La3YO6 (C2/m), gap: HSE06, wavelength: 420, thickness: 500 / r2SCAN with independent particles and HSE06's gap, at 420 nm / refractive index at 420 nm, if that lies below the direct gap: 2.10 / birefringence at 420 nm, if that lies below the direct gap: 0.033
monoclinic Y2O3 (C2/m), gap: HSE06, wavelength: 420, thickness: 500 / r2SCAN with independent particles and HSE06's gap, at 420 nm / refractive index at 420 nm, if that lies below the direct gap: 2.01 / birefringence at 420 nm, if that lies below the direct gap: 0.044